Calculated properties

According to DFT-HSE06, CsAgPo in P4/nmm, tetragonal (+1% biaxial strain in the (001) plane) has a calculated direct gap E_g,dir of 1.066 eV.